Calculated properties

With r²SCAN, we obtain for Y2HfPt9 in P4/mmm, no. 123 (remark: metallic, and in good metals electrons carry most of the heat) a ratio of bulk modulus to shear modulus of 2.34, a longitudinal sound velocity vL of 4.28 km s⁻¹, a transverse elastic wave velocity vt of 2.23 km s⁻¹, a Debye-averaged speed of sound of 2.50 km s⁻¹, a θD of 290 K and a minimum lattice thermal conductivity of 0.74 W/(m·K). With r²SCAN, we obtain for Nb2CSe in P63/mmc, no. 194 (remark: metallic, and in good metals electrons carry most of the heat) a ratio of bulk modulus to shear modulus of 2.07, a longitudinal sound velocity vL of 5.92 km s⁻¹, a transverse elastic wave velocity vt of 3.21 km s⁻¹, a Debye-averaged speed of sound of 3.58 km s⁻¹, a θD of 433 K and a minimum lattice thermal conductivity of 1.1 W/(m·K).